r²SCAN+rVV10 gives PtSr2Zn in P63/mmc a net magnetic moment μ of 0.00 Bohr magnetons per atom. LDA predicts that LaPt4Hg in F-43m has a net magnetic moment μ of 0.00 Bohr magnetons per atom. r²SCANh predicts that MoO48Te15 in R-3 has a net magnetic moment μ of 0.00 Bohr magnetons per atom. r²SCAN+rVV10 predicts that AlSe4Ti2 in P21/m (remark: the magnetic order is undecided) has a net magnetic moment μ of 0.19 Bohr magnetons per atom.